Relaxed structures from a DFT study of interstitial H near the interface of amorphous SiO2 on β-Ga2O3(-201)

They can include metastable forms and reference structures, such as a clean host or a free molecule. Learned potentials proposed many of the starting structures, and made any amorphous part.

A periodic cell (Ga60HO156Si33, charge -1), relaxed in r2SCAN:
250
Lattice="10.5862 0 0 0.3246 10.5813 0 0 0 27.0751" pbc="T T T"
Ga 4.107 6.824 0.327
Ga 8.057 0.609 0.375
Ga 10.137 2.85 0.441
Ga 1.722 4.779 0.688
O 3.495 5.172 0.871
O 5.834 7.188 0.906
O 8.075 9.398 0.889
O 9.745 1.046 1.082
O 1.312 3.048 1.081
O 9.012 6.61 1.074
O 2.109 0.385 1.198
Ga 6.397 8.858 1.312
O 10.792 8.9 1.301
O 6.944 1.662 1.382
O 4.103 2.414 1.45
O 3.061 8.008 1.412
O 6.31 4.5 1.466
O 5.151 10.132 1.488
O 9.147 3.88 1.641
O 0.877 5.983 1.786
Ga 4.558 4.106 2.211
Ga 5.314 1.248 2.307
Ga 2.425 2.131 2.333
Ga 7.489 3.25 2.26
Ga 6.596 6.123 2.345
Ga 9.049 8.438 2.266
Ga 0.104 0.09 2.389
Ga 3.536 9.65 2.391
Ga 9.728 5.46 2.533
Ga 1.496 7.573 2.454
O 7.198 8.02 2.98
O 1.72 9.345 3.346
O 3.503 0.775 3.429
O 0.828 1.524 3.392
O 5.781 2.895 3.441
O 2.964 3.695 3.378
O 5.085 5.7 3.398
O 10.053 7.296 3.443
O 9.514 9.99 3.376
O 7.969 5.363 3.466
O 6.355 0.132 3.633
O 8.518 2.29 3.685
O 4.537 8.581 3.684
O 10.708 4.424 3.82
O 2.329 6.585 3.849
Ga 8.027 0.61 4.172
Ga 10.228 2.707 4.174
Ga 1.854 4.849 4.221
Ga 4.064 6.907 4.265
Ga 6.201 9.072 4.25
Ga 5.606 3.093 5.244
Ga 1.555 9.434 5.234
Ga 3.419 0.96 5.264
Ga 7.788 5.239 5.292
Ga 9.943 7.334 5.289
O 5.094 1.429 5.88
O 7.283 3.574 5.884
O 9.457 5.679 5.944
O 1.027 7.797 5.894
O 3.225 9.87 5.859
O 0.065 0.043 6.032
O 6.594 6.428 6.036
O 8.736 8.516 6.025
O 7.887 0.725 6.062
O 2.277 2.153 6.089
O 10.096 2.82 6.077
O 4.455 4.268 6.08
O 1.7 4.931 6.107
O 3.871 7.053 6.118
O 6.029 9.181 6.083
Ga 9.398 10.05 7.036
Ga 6.106 0.377 7.113
Ga 0.711 1.572 7.067
Ga 8.315 2.47 7.063
Ga 2.912 3.68 7.103
Ga 10.524 4.551 7.097
Ga 5.068 5.802 7.095
Ga 2.098 6.677 7.08
Ga 7.21 7.936 7.105
Ga 4.247 8.819 7.111
O 9.505 1.225 8.086
O 3.295 5.427 8.12
O 0.559 6.082 8.148
O 5.462 7.567 8.101
O 2.701 8.212 8.121
O 7.62 9.691 8.09
O 4.872 10.367 8.128
O 6.792 1.886 8.185
O 1.115 3.322 8.157
O 8.969 3.947 8.189
O 1.703 0.51 8.336
O 6.102 4.74 8.337
O 8.247 6.836 8.325
O 10.409 8.973 8.278
O 3.925 2.635 8.388
Ga 9.953 7.284 8.819
Ga 7.791 5.153 8.902
Ga 1.524 9.405 8.85
Ga 3.388 0.96 8.962
Ga 5.609 3.076 8.962
Ga 9.347 1.36 9.915
Ga 7.428 9.842 9.944
Ga 0.959 3.436 10.021
Ga 3.136 5.539 9.963
Ga 5.278 7.689 9.951
O 6.992 8.12 10.434
O 9.145 10.277 10.432
O 4.822 5.992 10.485
O 0.407 1.791 10.595
O 2.632 3.899 10.62
O 9.831 7.32 10.683
O 4.196 8.933 10.691
O 1.329 9.442 10.695
O 5.979 0.382 10.83
O 3.157 1.158 10.785
O 5.608 3.25 10.83
O 7.665 5.208 10.786
O 2.042 6.784 10.764
O 10.367 4.585 10.929
O 8.317 2.306 11.261
Ga 7.994 7.047 11.599
Ga 10.23 9.183 11.597
Ga 0.507 6.19 11.678
Ga 2.704 8.381 11.741
Ga 5.747 4.938 11.796
Ga 1.498 0.704 11.889
Ga 6.425 1.858 11.981
Ga 3.557 2.809 11.995
Ga 8.781 4.146 11.979
Ga 4.674 10.463 11.954
O 8.674 8.648 12.48
O 6.386 6.478 12.639
O 10.398 0.169 12.653
O 2.949 10.014 12.694
O 4.765 1.598 12.796
O 4.211 4.426 12.845
O 0.713 7.859 12.824
Ga 9.135 1.412 12.899
O 1.944 2.31 12.923
O 8.98 5.953 12.945
O 1.426 5.165 13.012
O 3.659 7.3 13.013
O 6.981 3.69 13.171
O 5.706 9.386 13.196
O 7.492 0.756 13.343
O 9.692 3.107 13.346
Ga 7.49 9.522 13.53
Ga 3.103 5.693 13.577
Ga 0.853 3.539 13.718
Ga 5.397 7.642 13.715
Si 8.416 6.58 14.415
Si 0.567 7.875 14.454
O 7.393 7.858 14.534
Si 6.993 3.871 14.824
O 0.885 9.371 14.939
O 9.785 7.222 15.043
O 1.672 6.854 15.06
O 7.804 5.256 15.164
O 0.756 4.175 15.439
O 4.852 7.218 15.402
O 7.656 2.55 15.518
O 5.508 3.979 15.505
O 9.255 0.378 15.594
O 3.149 5.154 15.667
Si 1.509 5.486 15.945
Si 0.487 10.438 16.073
O 1.147 1.144 16.254
Si 8.111 1.261 16.371
O 3.253 2.775 16.408
Si 4.186 4.09 16.407
Si 4.871 8.017 16.759
O 3.917 9.357 16.821
O 6.868 0.347 16.888
O 6.395 8.471 17.156
Si 2.115 2.001 17.26
O 0.931 5.924 17.364
O 0.508 9.568 17.427
O 8.933 1.719 17.677
O 4.486 4.559 17.939
O 4.261 7.13 17.993
Si 6.76 9.793 18.003
O 2.995 1.04 18.192
O 8.074 4.117 18.206
O 1.286 2.958 18.278
Si 3.808 10.102 18.27
O 9.131 6.399 18.721
Si 4.864 5.894 18.824
Si 10.754 6.257 18.754
O 5.36 10.138 18.806
Si 8.459 2.693 18.856
O 6.469 6.103 18.851
Si 0.996 9.202 18.925
O 7.998 9.535 19.028
Si 7.895 5.434 19.137
O 2.588 9.419 19.119
O 0.743 7.652 19.276
O 7.107 2.114 19.541
Si 0.633 3.43 19.698
O 0.547 5.044 19.736
O 9.729 2.808 19.844
O 10.561 10.087 19.836
O 4.279 5.891 20.332
Si 9.02 9.766 20.282
O 7.914 4.941 20.678
Si 6.95 1.495 21.043
O 1.455 3.011 20.993
O 8.127 0.406 21.156
O 5.498 0.817 21.223
O 9.127 8.498 21.281
O 3.354 10.184 21.684
Si 4.38 5.571 21.942
Si 7.284 4.302 22.042
Si 4.152 0.742 22.123
O 3.556 2.228 22.145
O 7.287 2.685 22.067
O 5.724 4.702 22.146
Si 2.354 3.277 22.308
O 3.037 4.742 22.324
O 0.892 8.742 22.533
Si 9.832 8.543 22.757
Si 2.189 9.719 22.793
O 4.489 6.851 22.932
O 1.276 0.564 23.209
O 8.221 4.809 23.239
O 9.367 7.174 23.479
O 4.612 0.431 23.634
O 9.199 9.793 23.57
O 1.452 3.055 23.652
O 3.074 9.157 24.017
Si 8.26 6.16 24.134
O 6.739 6.664 24.161
O 9.837 1.531 24.348
Si 0.854 1.677 24.285
Si 5.219 7.152 24.397
Si 4.402 9.885 24.646
O 5.497 8.729 24.737
Si 8.962 0.234 24.829
O 7.662 0.686 25.642
O 8.65 5.843 25.648
O 4.314 6.595 25.595
O 1.506 1.372 25.754
O 10.084 9.969 25.967
O 3.734 0.012 26.057
H 9.401 2.757 26.189
O 10.666 7.43 26.206
O 1.885 9.34 26.38
Si 2.236 0.208 26.644
O 0.25 4.914 26.633
Si 9.793 6.159 26.736
Si 0.392 8.895 26.726

A periodic cell (Ga60HO156Si33, charge -1), relaxed in r2SCAN:
250
Lattice="10.5862 0 0 0.3246 10.5813 0 0 0 27.0751" pbc="T T T"
Ga 4.149 6.836 0.246
Ga 8 0.621 0.372
Ga 10.236 2.939 0.633
Ga 1.722 4.812 0.665
O 3.492 5.194 0.821
O 9.781 1.145 0.856
O 5.834 7.195 0.941
O 8.064 9.426 0.912
O 1.414 3.063 1.092
O 2.109 0.319 1.204
O 8.958 6.603 1.19
Ga 6.396 8.86 1.322
O 10.766 8.925 1.271
O 6.953 1.658 1.436
O 3.068 8.005 1.371
O 4.128 2.406 1.474
O 6.299 4.495 1.479
O 5.159 10.137 1.535
O 9.074 3.881 1.643
O 0.852 5.986 1.752
Ga 4.551 4.125 2.201
Ga 0.144 0.091 2.268
Ga 7.441 3.254 2.334
Ga 6.61 6.126 2.341
Ga 9.051 8.44 2.275
Ga 5.322 1.237 2.353
Ga 2.474 2.117 2.369
Ga 1.522 7.563 2.424
Ga 3.54 9.623 2.399
Ga 9.71 5.482 2.596
O 7.211 8.023 3.004
O 0.802 1.535 3.301
O 1.725 9.325 3.33
O 9.536 10.056 3.28
O 2.981 3.698 3.389
O 5.091 5.695 3.399
O 3.495 0.771 3.455
O 5.786 2.889 3.472
O 7.955 5.326 3.492
O 10.063 7.304 3.468
O 6.363 0.128 3.67
O 8.535 2.286 3.693
O 4.537 8.569 3.696
O 0.14 4.392 3.785
O 2.334 6.566 3.822
Ga 8.045 0.604 4.177
Ga 10.241 2.683 4.203
Ga 1.861 4.841 4.235
Ga 4.066 6.893 4.271
Ga 6.203 9.061 4.265
Ga 1.553 9.426 5.218
Ga 3.42 0.949 5.294
Ga 5.601 3.09 5.274
Ga 7.779 5.233 5.322
Ga 9.947 7.331 5.315
O 5.093 1.423 5.898
O 7.284 3.562 5.898
O 9.465 5.663 5.933
O 1.038 7.79 5.892
O 3.219 9.858 5.862
O 0.062 0.042 6.017
O 6.587 6.427 6.045
O 8.732 8.518 6.02
O 7.895 0.72 6.066
O 2.265 2.152 6.084
O 10.103 2.813 6.085
O 4.446 4.266 6.09
O 1.693 4.926 6.109
O 3.863 7.044 6.121
O 6.022 9.175 6.095
Ga 9.399 10.047 7.044
Ga 6.104 0.368 7.128
Ga 0.71 1.562 7.082
Ga 8.312 2.46 7.08
Ga 2.904 3.676 7.119
Ga 10.522 4.547 7.112
Ga 5.059 5.801 7.112
Ga 2.095 6.675 7.091
Ga 7.204 7.935 7.118
Ga 4.241 8.812 7.121
O 9.508 1.22 8.094
O 3.285 5.421 8.128
O 0.551 6.083 8.147
O 5.454 7.56 8.108
O 2.699 8.206 8.129
O 7.618 9.686 8.095
O 4.865 10.361 8.133
O 6.789 1.879 8.193
O 1.114 3.319 8.164
O 8.966 3.945 8.19
O 1.706 0.499 8.334
O 6.103 4.73 8.335
O 8.25 6.826 8.315
O 10.413 8.963 8.269
O 3.924 2.624 8.389
Ga 9.949 7.282 8.834
Ga 7.786 5.15 8.913
Ga 1.521 9.398 8.861
Ga 3.385 0.953 8.979
Ga 5.604 3.07 8.974
Ga 9.343 1.355 9.932
Ga 0.954 3.435 10.035
Ga 3.126 5.539 9.978
Ga 5.267 7.686 9.963
Ga 7.419 9.841 9.956
O 6.987 8.114 10.425
O 9.143 10.266 10.423
O 4.817 5.983 10.48
O 0.408 1.785 10.591
O 2.63 3.893 10.623
O 9.82 7.318 10.69
O 4.182 8.935 10.688
O 1.316 9.438 10.699
O 5.968 0.387 10.827
O 3.146 1.158 10.795
O 5.603 3.25 10.834
O 7.661 5.207 10.788
O 2.021 6.786 10.754
O 10.359 4.585 10.934
O 8.311 2.303 11.268
Ga 7.982 7.048 11.607
Ga 10.219 9.182 11.607
Ga 0.5 6.188 11.692
Ga 2.689 8.38 11.743
Ga 5.732 4.934 11.808
Ga 1.487 0.709 11.904
Ga 6.417 1.859 11.989
Ga 3.543 2.816 12.017
Ga 8.771 4.146 11.987
Ga 4.661 10.466 11.958
O 8.655 8.655 12.477
O 10.382 0.175 12.648
O 6.372 6.484 12.627
O 2.937 10.014 12.696
O 4.754 1.6 12.8
O 0.698 7.86 12.828
Ga 9.123 1.414 12.93
O 1.927 2.315 12.933
O 4.196 4.434 12.851
O 1.425 5.166 13.017
O 8.967 5.952 12.95
O 3.645 7.291 12.991
O 6.962 3.692 13.17
O 5.697 9.387 13.185
O 7.477 0.753 13.345
O 9.683 3.11 13.35
Ga 7.477 9.52 13.546
Ga 3.095 5.701 13.62
Ga 0.842 3.549 13.737
Ga 5.38 7.645 13.702
Si 8.399 6.577 14.423
Si 0.55 7.886 14.462
O 7.373 7.854 14.527
Si 6.964 3.869 14.829
O 0.861 9.389 14.922
O 9.767 7.229 15.044
O 1.654 6.864 15.069
O 7.773 5.257 15.161
O 0.718 4.196 15.447
O 4.805 7.214 15.37
O 7.639 2.549 15.505
O 5.474 3.965 15.5
O 9.245 0.391 15.601
O 3.122 5.152 15.655
Si 1.483 5.498 15.962
Si 0.472 10.433 16.088
O 1.126 1.137 16.301
Si 8.082 1.26 16.372
O 3.197 2.793 16.431
Si 4.156 4.088 16.415
Si 4.832 8.018 16.73
O 6.833 0.331 16.835
O 3.893 9.368 16.799
O 6.364 8.459 17.098
Si 2.092 1.997 17.312
O 0.916 5.932 17.382
O 0.501 9.514 17.404
O 8.865 1.717 17.697
O 4.461 4.57 17.932
O 4.218 7.133 17.956
Si 6.745 9.769 17.956
O 3.017 1.042 18.203
O 8.046 4.144 18.165
Si 3.802 10.094 18.262
O 1.261 2.923 18.352
O 9.107 6.408 18.722
Si 4.837 5.915 18.809
O 6.439 6.135 18.803
Si 10.726 6.259 18.776
O 5.36 10.106 18.785
Si 8.381 2.723 18.852
Si 0.983 9.193 18.921
O 8.007 9.502 18.941
Si 7.854 5.449 19.119
O 2.577 9.417 19.104
O 0.724 7.651 19.297
O 6.989 2.185 19.497
Si 0.565 3.424 19.749
O 0.513 5.039 19.746
O 9.651 2.823 19.844
O 10.544 10.115 19.784
Si 8.994 9.798 20.213
O 4.242 5.929 20.304
O 7.837 4.932 20.64
O 8.059 0.459 21.01
Si 6.861 1.523 20.991
O 1.334 3.023 21.087
O 5.425 0.82 21.228
O 9.087 8.596 21.276
O 3.254 10.286 21.698
Si 4.355 5.582 21.914
O 7.23 2.67 22.037
Si 7.219 4.297 22.027
Si 4.088 0.801 22.144
O 3.524 2.298 22.137
O 5.636 4.623 22.063
Si 2.316 3.336 22.336
O 2.971 4.808 22.291
O 0.834 8.833 22.511
Si 9.759 8.737 22.766
Si 2.13 9.771 22.818
O 4.552 6.835 22.906
O 8.167 4.755 23.195
O 1.196 0.585 23.339
O 9.306 10.169 23.444
O 9.167 7.55 23.618
O 4.497 0.483 23.675
O 1.515 3.096 23.746
O 3.052 9.132 23.98
O 6.874 6.564 24.092
H 9.975 5.532 24.243
Si 8.551 6.061 24.173
Si 5.411 7.105 24.319
Si 0.971 1.73 24.429
O 5.588 8.728 24.549
Si 4.415 9.8 24.591
O 9.988 1.655 24.83
Si 9.01 0.316 24.881
O 4.443 6.645 25.551
O 7.694 0.801 25.66
O 1.767 1.405 25.818
O 8.38 5.954 25.856
O 9.903 9.737 25.892
O 4.103 10.328 26.104
O 1.774 9.353 26.315
O 10.721 7.242 26.362
Si 2.296 0.109 26.646
Si 0.325 8.796 26.682
O 10.609 4.686 26.759
Si 9.641 6.082 26.801

A periodic cell (Ga60HO156Si33, net moment 1 μB), relaxed in r2SCAN:
250
Lattice="10.5862 0 0 0.3246 10.5813 0 0 0 27.0751" pbc="T T T"
Ga 8.006 0.608 0.387
Ga 4.128 6.852 0.351
Ga 1.787 4.807 0.56
Ga 10.283 2.911 0.664
O 9.796 1.123 0.839
O 5.857 7.19 0.906
O 8.066 9.408 0.907
O 3.549 5.211 0.979
O 1.457 3.086 1.098
O 8.946 6.542 1.079
O 2.058 0.348 1.218
Ga 6.394 8.859 1.344
O 10.763 8.888 1.263
O 6.955 1.651 1.43
O 3.047 8.025 1.384
O 4.137 2.397 1.488
O 6.323 4.481 1.484
O 5.14 10.124 1.515
O 9.093 3.859 1.623
O 0.851 5.979 1.639
Ga 0.17 0.087 2.279
Ga 5.325 1.218 2.349
Ga 7.462 3.24 2.335
Ga 4.594 4.088 2.273
Ga 6.624 6.114 2.338
Ga 9.053 8.463 2.282
Ga 2.484 2.128 2.395
Ga 1.492 7.535 2.422
Ga 3.534 9.623 2.427
Ga 9.728 5.463 2.544
O 7.223 8.007 2.989
O 0.802 1.549 3.297
O 1.72 9.318 3.328
O 9.546 10.058 3.27
O 5.12 5.691 3.414
O 10.078 7.286 3.415
O 3.497 0.752 3.457
O 5.801 2.877 3.479
O 3.018 3.659 3.45
O 7.985 5.327 3.471
O 6.38 0.098 3.64
O 8.546 2.277 3.68
O 0.162 4.39 3.746
O 4.558 8.543 3.674
O 2.342 6.531 3.78
Ga 8.05 0.6 4.182
Ga 10.245 2.694 4.208
Ga 1.876 4.815 4.247
Ga 4.064 6.879 4.272
Ga 6.213 9.044 4.274
Ga 1.556 9.422 5.226
Ga 3.423 0.943 5.303
Ga 5.607 3.082 5.288
Ga 7.787 5.229 5.308
Ga 9.954 7.318 5.288
O 3.231 9.841 5.847
O 5.106 1.405 5.883
O 7.297 3.556 5.882
O 9.479 5.652 5.906
O 1.046 7.77 5.856
O 0.065 0.04 6.009
O 6.593 6.421 6.031
O 8.738 8.511 5.988
O 7.9 0.713 6.058
O 2.269 2.145 6.085
O 10.108 2.814 6.081
O 4.45 4.26 6.092
O 1.696 4.918 6.109
O 3.861 7.033 6.112
O 6.028 9.166 6.093
Ga 9.403 10.038 7.037
Ga 6.108 0.361 7.132
Ga 0.712 1.559 7.087
Ga 8.316 2.459 7.081
Ga 2.907 3.67 7.127
Ga 10.524 4.545 7.115
Ga 5.065 5.794 7.112
Ga 2.096 6.667 7.091
Ga 7.213 7.924 7.11
Ga 4.244 8.803 7.124
O 9.513 1.216 8.088
O 3.289 5.416 8.127
O 0.553 6.081 8.138
O 5.457 7.55 8.101
O 2.696 8.201 8.116
O 7.629 9.675 8.085
O 4.869 10.354 8.126
O 6.792 1.876 8.182
O 1.117 3.314 8.164
O 8.968 3.945 8.182
O 1.714 0.489 8.327
O 6.111 4.722 8.328
O 8.259 6.817 8.299
O 10.421 8.953 8.251
O 3.933 2.612 8.384
Ga 9.952 7.279 8.833
Ga 7.79 5.147 8.914
Ga 1.524 9.393 8.862
Ga 3.39 0.944 8.98
Ga 5.61 3.065 8.975
Ga 9.351 1.346 9.929
Ga 0.96 3.426 10.039
Ga 3.133 5.529 9.979
Ga 5.273 7.676 9.961
Ga 7.43 9.827 9.952
O 6.996 8.099 10.413
O 9.154 10.254 10.413
O 4.826 5.973 10.478
O 0.416 1.774 10.588
O 2.638 3.882 10.62
O 9.825 7.311 10.687
O 4.187 8.925 10.683
O 1.321 9.429 10.697
O 5.977 0.374 10.819
O 3.153 1.148 10.794
O 5.615 3.242 10.833
O 7.666 5.202 10.788
O 2.03 6.776 10.759
O 10.363 4.578 10.931
O 8.318 2.294 11.265
Ga 7.985 7.041 11.608
Ga 10.225 9.174 11.608
Ga 0.502 6.182 11.691
Ga 2.697 8.372 11.743
Ga 5.742 4.926 11.809
Ga 1.493 0.699 11.905
Ga 6.424 1.846 11.982
Ga 3.55 2.804 12.016
Ga 8.777 4.139 11.987
Ga 4.667 10.455 11.957
O 8.657 8.649 12.473
O 6.376 6.478 12.633
O 10.387 0.166 12.651
O 2.943 10.004 12.695
O 4.763 1.589 12.796
O 4.204 4.422 12.849
O 0.702 7.857 12.829
Ga 9.128 1.408 12.923
O 1.934 2.306 12.932
O 1.425 5.159 13.017
O 8.973 5.949 12.95
O 3.655 7.286 12.999
O 6.973 3.69 13.17
O 5.702 9.379 13.185
O 7.483 0.749 13.345
O 9.688 3.103 13.352
Ga 7.481 9.516 13.542
Ga 3.099 5.689 13.599
Ga 0.847 3.538 13.736
Ga 5.387 7.639 13.715
Si 8.407 6.575 14.423
Si 0.555 7.88 14.462
O 7.38 7.852 14.534
Si 6.977 3.869 14.826
O 0.865 9.379 14.942
O 9.774 7.223 15.048
O 1.662 6.86 15.065
O 7.786 5.255 15.166
O 4.816 7.23 15.394
O 7.646 2.55 15.515
O 5.489 3.97 15.503
O 0.736 4.186 15.451
O 9.235 0.38 15.609
O 3.136 5.152 15.658
Si 1.497 5.494 15.954
Si 0.469 10.438 16.087
O 1.121 1.149 16.277
Si 8.082 1.261 16.377
O 3.22 2.781 16.421
Si 4.168 4.085 16.407
Si 4.831 8.028 16.753
O 3.882 9.37 16.829
O 6.829 0.351 16.872
O 6.356 8.477 17.144
Si 2.09 2.006 17.283
O 0.934 5.935 17.378
O 0.494 9.557 17.433
O 8.88 1.713 17.701
O 4.466 4.563 17.935
O 4.219 7.135 17.983
Si 6.726 9.797 17.989
O 2.978 1.05 18.211
O 8.059 4.141 18.174
O 1.261 2.957 18.31
Si 3.784 10.11 18.282
O 9.116 6.42 18.7
Si 4.84 5.904 18.808
O 6.442 6.128 18.818
Si 10.739 6.268 18.758
O 5.339 10.14 18.815
Si 8.413 2.722 18.853
Si 0.977 9.206 18.936
O 7.976 9.538 19
Si 7.871 5.462 19.099
O 2.568 9.429 19.14
O 0.722 7.66 19.299
O 7.04 2.192 19.543
Si 0.59 3.44 19.716
O 0.514 5.054 19.747
O 9.68 2.83 19.848
O 10.535 10.101 19.834
O 4.262 5.898 20.322
Si 8.982 9.801 20.253
O 7.874 4.971 20.642
Si 6.91 1.551 21.037
O 1.387 3.026 21.037
O 8.081 0.456 21.099
O 5.457 0.877 21.259
O 9.067 8.556 21.29
O 3.281 10.273 21.717
Si 4.347 5.582 21.928
Si 7.266 4.349 22.016
O 7.284 2.73 22.072
Si 4.114 0.795 22.158
O 3.515 2.276 22.205
O 5.701 4.729 22.153
Si 2.303 3.315 22.331
O 2.992 4.776 22.325
O 0.843 8.789 22.536
Si 9.779 8.655 22.753
Si 2.125 9.775 22.812
O 4.439 6.857 22.934
O 8.229 4.907 23.179
O 1.156 0.587 23.285
O 9.223 9.997 23.49
O 9.272 7.339 23.554
O 4.564 0.458 23.672
O 1.424 3.095 23.703
O 3.024 9.187 24.017
Si 8.218 6.223 24.122
O 6.674 6.632 24.206
Si 0.874 1.72 24.38
Si 5.162 7.147 24.39
O 9.879 1.603 24.708
O 5.457 8.719 24.714
Si 4.365 9.879 24.65
Si 8.961 0.241 24.882
O 8.629 5.847 25.621
O 4.25 6.604 25.609
O 7.652 0.715 25.67
O 1.613 1.421 25.806
O 9.921 9.706 25.893
H 2.496 5.184 26.017
O 4.044 10.5 26.11
O 10.766 7.224 26.297
O 1.788 9.361 26.332
Si 2.221 0.171 26.663
O 10.603 4.614 26.695
Si 0.349 8.772 26.687
Si 9.726 6.042 26.769
